Computed values

RPBE//r²SCAN+rVV10 predicts that the reaction Al* + 3 F* + 2 HBr(g) → Al vacancy + AlFBr2(g) + 2 HF(g) at a top Al atom (originally bonded to 4 F and 2 O) on AlOF in the amorphous phase (in a rebuilt form of the surface, 1.39 nm² cell) (remark: r2SCAN+rVV10 missed its lab check on which materials etch; one site of one small amorphous model) has an overall reaction energy per atom removed of 3.43 eV.

r²SCAN+rVV10 gives the reaction WF6 → WF5* + F* at a full inhibitor layer of bis(dimethylamino)dimethylsilane (bound by SiMe2(NMe2)2 + H* → SiC4H12N* + C2H7N; 2.1 per nm²) on a-SiO₂ slab with 4.1 surface OH per nm² (1.45 nm² cell) (remark: not checked against measurements; an unconfirmed saddle; one patch of a glass that a learned potential made; the slab has a lower form) an apparent barrier (transition state vs. separated reactants) of 1.05 eV, an energy barrier with respect to the adsorbed state of 1.49 eV and a change in transition-state energy on inhibition, inhibited minus uninhibited, most favourable site on each surface of 0.77 eV.

RPBE//rev-vdW-DF2 predicts that the decomposition of surface-bound RuF₂ to surface-bound RuF and fluorine adatom on Ru(0001) has an activation energy (E_a) relative to the adsorbed reactant state of 0.15 eV.

DFT-r2SCAN predicts that the Al_W defect in an MIM stack of amorphous SiO₂ between W(110) electrodes with an excess of 1.8 O/nm² (in the electrode's outer plane at interface 1, at a site bonded to 2 O + 8 W, 8.8×10¹³ per cm²) (remark: one site in one model) has a nearest-neighbor distance of the Al atom, to O of 1.93 Å and a Bader charge of the Al atom of 1.64 e.

optB86b-vdW predicts that an antiparallel bilayer of GaSe in AbbA CbbC stacking (sites lettered from the bottom, anions in capitals) (remark: not checked against measurements) has an interlayer shear mode frequency in the rigid-layer approximation of 13.9 cm^-1 and a rigid-layer breathing mode frequency of 23.9 cm^-1.

r²SCAN-D4/SMD//B3LYP-D4 predicts that the aqueous Sn(OH)₃-OSn(OH)₃ + F⁻ reaction (Sn–O cleavage, SnO₂ cluster model) (no further explicit waters, etchant at 1 mol/L, a path on which the metal first binds the new group) (remark: this method missed its lab check; includes the metal's uptake of water; the metal may hold too few waters; with so few waters the separated reactants lie too high, so the etchant seems too reactive; forms with a further bridge, which can be much lower, were left out) has a Gibbs free energy of the reactant complex relative to the separated reactants at 25 °C of -61.9 kJ mol⁻¹, a Gibbs free energy of the intermediate (bond intact, new non-water ligand on the metal) relative to the separated reactants at 25 °C of -128.4 kJ mol⁻¹, a ΔG_TS2 relative to the free reactants (Sn-O breaking, T = 25 °C) of -23.8 kJ mol⁻¹ and a G_rel of the product complex (25 °C, reference: infinitely separated reactants) of -31.9 kJ mol⁻¹.

HSE06 on r²SCAN+rVV10 geometries gives Be-substituted TiO₂ in the brookite phase (1 Be replacing Ti, 1 O vacancy, 8-f.u. cell) (lowest arrangement found, stress-free, space group P1) (remark: not checked against measurements; the brookite cell is partly reconstructed; the brookite cell's phonons weren't tested) a theoretical bandgap of 4.04 eV.

DFT-PBEsol predicts that Mn at the Σ3 (112)[1-10] symmetric tilt grain boundary (coherent twin) in bcc Mo (substituting for Mo, 1.37 solute atoms per nm²) (remark: the functionals differ on the solute's moment) has a magnetic moment of the Mn solute of 2.32 μB.

ωB97X-D3(BJ) predicts that gaseous SnMe2(NMe2)⁻ (singlet, anion of: (dimethylamido)dimethyltin) has a shortest distance from the central tin atom to a ligand carbon atom of 2.223 Å, a max. central atom-ligand distance d(Sn-C) of 2.236 Å, a tin–nitrogen distance of 2.147 Å, an angle C-Sn-C of 93 °, a smallest angle between Sn–C and Sn–N bonds at the same Sn atom of 94 ° and a largest angle subtended at Sn by C and N of 97 °.

LAK + Landauer transport gives the Σ75 (7-51)[11-2] symmetric tilt grain boundary in fcc Al (remark: the same calculation in r2SCAN missed its lab check) a resistance–area product (RA) of 0.376 fΩ m², an average probability of electron reflection of 33.7 % and a Landauer conductance per unit cross-sectional area of 0.8975 ×10¹⁵ S/m².

HSE06 (partly with r²SCAN force constants) + T-matrix and Boltzmann transport predicts that Cl on C's site in 4H-SiC [P63mc] (4H polytype, hexagonal (h) C site, charge +3, no free-carrier scattering, 1e20 defects/cm³, 300 K, relaxation-time approximation) (remark: the same calculation in r2SCAN missed its lab check on dopants that give free carriers; the defect's scattering is probably a little low; from a small supercell, whose images affect the defect strongly) has a phonon frequency at 50% thermal conductivity accumulation of 3.0 THz and a MFP below which phonons contribute 50% of the lattice thermal conductivity of 1500 nm.

DFT-r2SCAN gives molecular O₂ at an interstitial site in a-InGaZnO₄ generated with a cooling rate of 270 K/ps (at a site beside a void where it rests at charge 0 as a triplet O2 molecule, with O bonded to In at 2.60 Å, and O bonded to Zn at 2.37 Å) (remark: a learned potential made the glass; not checked against measurements, and a related check on crystals missed; one site in one model) a defect correlation energy U_eff of 0.35 eV.

HSE06 on r²SCAN geometries gives 3C-SiC (F-43m) with Al on 1.56% of the Si sites (7.6×10²⁰ cm⁻³) (periodic array of neutral dopants, at the undoped r2SCAN lattice, no spin-orbit coupling) (remark: not checked against measurements) an Ω_cell × rms hole–dopant matrix element M_kk′ for k and k′ 0.62 Å⁻¹ apart at 0.14 eV from the band edge of 22 eV Å³.

optB88-vdW//rev-vdW-DF2 gives SiHCl* → SiH* + Cl* on Ru/Si-terminated RuSi(110) with the CsCl structure (remark: the same calculation in rev-vdW-DF2 missed its lab check; the saddle has no imaginary mode on a rigid slab; the top lies below the separated reactants or products) an activation energy (E_a) relative to the adsorbed reactant state of 0.60 eV.

HSE06 on r²SCAN geometries predicts that an O atom (bonded to 1 In and 2 Ga at 1.81 to 2.35 Å) in amorphous In-Ga-Zn oxide (In:Ga:Zn = 4:1:1) (defect-free, quenched sample 2) (remark: such values missed their lab check; a learned potential made the glass) has a NQCC C_Q for ¹⁷O of 4.98 MHz.

DFT-r2SCAN gives GaAs (F-43m) with N on 6.25% of the As sites (1.4×10²¹ cm⁻³) (periodic array of neutral dopants, at the undoped r2SCAN lattice) (remark: not checked against measurements) a theoretical bandgap shift caused solely by the dopants' lattice strain of 0.308 eV.

DFT-PBEsol gives the Ruddlesden-Popper phase Ba₃Ti₂O₇ (stress-free) (remark: not checked against measurements) an energy relative to 2 perovskite BaTiO3 + 1 rock-salt BaO of -391.0 meV per formula unit.

rev-vdW-DF2 gives CN adsorbed on the Si-terminated NiSi₂(111) surface (remark: this method missed its lab check) a reaction energy to form it from the gases CH₄, NH₃ and H₂ of 2.59 eV.

HSE06 ΔSCF on r²SCAN+rVV10 geometries gives a Hf atom (in C4H13HfN2O; bonded to O and 2 N, and to 2 O of the surface) of the adsorbed product of the step O-Hf(NMe2)3* + H2O → O-Hf(NMe2)2(OH)* + HNMe2 (earlier: Hf(NMe2)4 binds at O-H and loses NMe2 as HNMe2) on hydroxylated m-HfO₂(-111) with terminal and bridging OH coverages of 2.3 and 2.3 nm⁻² (coverage 0.76 per nm²) (remark: not checked against measurements; the product may have lower forms; less sure for a transition metal in a compound) a shift of the Hf 4f7/2 core-electron binding energy (CEBE) from that of Hf bonded to 4 N in an isolated Hf(NMe2)4 molecule of 0.73 eV.

transition-state theory on PBEsol predicts that a single Mo adatom on one layer of pseudomorphic Ti on Ta(110) (remark: not checked against measurements; the program warned about an electronic state; the added element's arrangement is assumed; the prefactor is assumed, and may be tenfold off) has an adatom-surface atom exchange rate per path at 25 °C of 82 s⁻¹, an adatom-surface atom exchange rate per path at 100 °C of 12000 s⁻¹, an adatom-surface atom exchange rate per path at 250 °C of 3.6e+06 s⁻¹ and an adatom-surface atom exchange rate per path at 400 °C of 8.4e+07 s⁻¹.

ωB97M-V//r²SCAN+rVV10 gives atomic Cl adsorbed on a free monolayer of MoS2 (coverage 0.72 per nm²) (remark: not checked against measurements) an E_slab+ads − E_slab − E_ads,free of -0.46 eV and an adsorption energy relative to ½ Cl₂ of 0.79 eV.

r²SCAN + SOC gives orthorhombic Lu₅Au₂Te₂ [No. 64] (r2SCAN structure, axes b < c < a) (remark: without dispersion, so weakly bound layers or chains may lie too far apart) a ballistic conductance per unit area across the (001) plane of 0.193 ×10¹⁵ S/m², a ballistic conductance per unit area across the (100) plane of 0.108 ×10¹⁵ S/m², a ballistic conductance per unit area across the (010) plane of 0.156 ×10¹⁵ S/m², a ballistic conductance per unit area across the (110) plane of 0.150 ×10¹⁵ S/m², a ballistic conductance per unit area across the (101) plane of 0.181 ×10¹⁵ S/m² and a ballistic conductance per unit area across the (011) plane of 0.174 ×10¹⁵ S/m².

DFT-r2SCAN predicts that cobalt-doped Hf₀.₅Zr₀.₅O₂ in the polar Pca2_1 phase, Co on 3.12% of cation sites with compensating V_O on 1.56% of O sites (stress-free, one quasi-random Zr16Hf15CoO63 cell) (remark: not checked against measurements) has a direction-averaged optical permittivity of 4.86.

r²SCAN-D4/SMD//B3LYP-D4 with no outer waters predicts that the complexation reaction [Cu(H₂O)₆]²⁺ + Br⁻ → [CuBr(H₂O)₄]⁺ + 2 H₂O in water (remark: the same calculation in ωB97M-V/SMD missed its lab check; the method's mean absolute error on like measurements is 8.8 log units) has a common logarithm of the equilibrium binding constant at 25 °C of 10.8.